First-principles data

formula, space group, case, theory, remark, result
gaseous Ni(iPr-amd), -, "name: (N,N'-diisopropylacetamidinato)nickel", G0W0@ωB97X-D3(BJ)//ωB97X-D3(BJ), not checked against measurements, "binding energy of occupied level 19 (counted from the highest, with levels of like energy grouped) 12.2 eV; binding energy of occupied level 20 (counted from the highest, with levels of like energy grouped) 12.5 eV; binding energy of occupied level 21 (counted from the highest, with levels of like energy grouped) 12.5 eV; binding energy of occupied level 22 (counted from the highest, with levels of like energy grouped) 13.3 eV; binding energy of occupied level 23 (counted from the highest, with levels of like energy grouped) 13.5 eV; binding energy of occupied level 24 (counted from the highest, with levels of like energy grouped) 13.8 eV"
a-InGaZnO (In:Ga:Zn = 10:1:1), -, O atom (of those within 4 Å) whose 1s level changes most at an O vacancy (charge 0), HSE06 ΔSCF on r2SCAN geometries, not checked against measurements; a learned potential made the glass; some sites may ionize in a larger cell; some sites aren't minima in HSE06; some sites include a lasting rearrangement of the glass, "core-level O 1s binding-energy shift (relative to its element's mean in the defect-free film, mean over the 8 sites where it's bonded to 4 In) -0.04 eV"
abstraction reaction HfF4 + GeH3 → HfF3 + GeH3F in the gas phase, -, -, PW6B95-D3(BJ)//ωB97X-D3(BJ), the same calculation in ωB97M-V missed its lab check on activation energies; the saddle lies below the separated products; strong spin-orbit coupling is left out, "activation enthalpy at 298 K (from separated reactants, doublet path) 82.4 kJ/mol"
ruthenium monoaluminide (RuAl), Pm-3m, "substrate-free layer, 1.12 nm thick, parallel to the (111) plane, 13 atomic layers, both faces Al-terminated, with 6.5 O atoms/nm² adsorbed in an ordered layer on the top face, 300 K, current along [10-1], by projection on atomic spheres", DFT-r2SCAN, -, "share of the ballistic conductance (layer 12 from the top, Ru) 16.0 %; share of the ballistic conductance (layer 13 from the top, Al) 1.6 %"